N occupying the oxygen site in amorphous 2:3:1 In-Ga-Zn oxide (at an O site with original Ga–O bonds of 1.95 and 2.12 Å and In–O bonds of 2.13 and 2.30 Å, EF at the CBM, referenced to ½N2 and ½O2) was studied in HISS (remark: a learned potential made the glass; not checked against measurements, and a related check on crystals missed; one site in one model), where its formation energy (charge +1) equals 6.28 eV and its formation energy (charge -1) equals 3.30 eV. a vacant N site near the interface of Si3N4 on both polar faces of Al0.25Ga0.75N (a-Si3N4/Al0.25Ga0.75N(000-1) N-face, interface 2, 2.3 Å into the a-Si3N4, site bonded to 3 Si, EF = E_VBM(Al0.25Ga0.75N), N2 molecule reference) was studied in HISS (remark: one site in one model; the defect moves or rebonds away from this site; not converged with the cell's size; not checked against measurements), where its formation energy (charge -1) equals 5.79 eV, its formation energy (charge -2) equals 11.99 eV and its formation energy (charge -3) equals 16.58 eV. a vacant O site near the interface of the Hf0.5Zr0.5O2/SiO2 stack on the (001) face of Si (0.8 Å into the amorphous SiO2 from interface 3, the second interface of SiO2 with Hf0.5Zr0.5O2, at a site bonded to 1 Hf + 1 Si + 1 Zr, Fermi level at the VBM of Si, against O2 molecules) was studied in HISS (remark: one site in one model; not checked against measurements), where its formation energy (charge +1) equals 6.07 eV. Within rev-vdW-DF2, SiCl2I on Si-terminated tetragonal WSi2(112) (remark: this method missed its lab check) is found to have a formation energy (against HCl(g), SiH4(g), HI(g) and H2(g)) of -3.56 eV. Within RPBE//rev-vdW-DF2, adsorbed CCHC on Ru(0001) with preadsorbed O at 3.9 atoms/nm² (1.02 nm² of surface per periodic cell) (remark: the same calculation in rev-vdW-DF2 missed its lab check on clean surfaces) is found to have a formation energy (against CH4(g) and H2(g)) of 4.93 eV and a change in adsorption energy from the clean surface (positive if weaker) of 0.62 eV. Within DD-PBE0, a single water molecule incorporated molecularly or as two hydroxyl groups in amorphous InGaZnO4 with a low density of 5.53 g cm⁻³ (at a site beside a void where it rests at charge 0 as two hydroxyls, with O bonded to Zn at 1.92 Å, In at 2.13 Å, and O bonded to Zn at 1.89 Å, Zn at 1.93 Å, Fermi level at the conduction band minimum, against water vapour) (remark: a learned potential made the glass; not checked against measurements, and a related check on crystals missed; without dispersion; one site in one model) is found to have a formation energy (charge 0) of -0.86 eV. Si(CH3)2(OCH(CH2N(CH3)2)(CH3)) adsorbed on Cu(111) was studied in r2SCAN+rVV10//rev-vdW-DF2 (remark: the same calculation in rev-vdW-DF2 missed its lab check), where its formation energy (against CH4(g), NH3(g), H2O(g), SiH4(g) and H2(g)) equals 3.18 eV. an interstitial O2 molecule in amorphous In-Ga-Zn oxide (In:Ga:Zn = 2:1:3) (at a site beside a void where it rests at charge 0 as a triplet O2 molecule, with O bonded to In at 2.63 Å, and O bonded to no metal, Fermi level at the conduction band minimum, against O2 gas) was studied in HISS (remark: a learned potential made the glass; not checked against measurements, and a related check on crystals missed; without dispersion; one site in one model), where its formation energy (charge 0) equals 1.81 eV, its formation energy (charge -1) equals 0.76 eV and its formation energy (charge -2) equals -0.40 eV.